First-principles data

We ran transition-state theory on HSE06-D3(BJ)//r2SCAN+rVV10 on the reaction O-H* + MoCl5 → O-MoCl4* + HCl at a full inhibitor layer of butanoic acid (bound by nPrCOOH + OH* → C4H7O2* + H2O; 3.4 per nm²) on OH-terminated amorphous SiO₂ (4.1 OH nm⁻²) (1.45 nm² cell, gas at 10 Pa) (remark: not checked against measurements; an unconfirmed saddle; one patch of a glass that a learned potential made; the separated products may be too high; the slab has a lower form; with estimated vibrations) and found that its log10 of the net rate per site in s⁻¹, ignoring competing reactions (250 °C) is -16.7, its log10 of the net rate per site in s⁻¹, ignoring competing reactions (400 °C) is -13.1 and its log10 of the net rate per site in s⁻¹, ignoring competing reactions (550 °C) is -10.8.